Computed values

PBEsol gives Y2GaVO7 (space group Cm) a length of lattice vector a of 6.878 Å, a b of 9.235 Å and a lattice parameter c of 5.054 Å.

PBE gives oxygen at the nitrogen position (O_N) (next to 3 In and 3 Sc) in YSc2In2N5 (space group Cm) (substitution level 1/15) a length of lattice vector a of 10.93 Å, a b of 3.307 Å, a lattice parameter c of 8.085 Å, an average distance from the dopant site to its 6 nearest neighbors of 2.380 Å and a relative change in volume per atom of 0.072 %.

r²SCAN gives Si substituting for N (next to 4 In and 2 Y) in YIn3N4 (space group Pm-3m) (1 in 16) a length of lattice vector a of 4.807 Å, an average distance from the dopant site to its 6 nearest neighbors of 2.574 Å and a relative change in volume per atom of 4.837 %.

PBEsol gives HfNbTi2O8 (space group Cmm2) a length of lattice vector a of 6.619 Å, a b of 6.691 Å and a lattice parameter c of 6.079 Å.